{"compound": "rutile (TiO₂)", "system": "gold incorporated on the titanium sublattice (AuTi), charge +1, atom: Au with 6 O at 1.98 to 2.00 Å, part of the defect", "method": "r2SCAN ΔSCF", "remark": "such values missed their lab check, which had only other elements; the frozen core may make Au's shifts too large; less sure, as charge may have moved towards the hole", "Au 4f BE shift referenced to the gold-on-titanium defect with charge -3 [eV]": 5.69, "core-hole screening contribution to the Au 4f binding-energy shift with respect to substitutional Au_Ti with charge -3 [eV]": -0.19}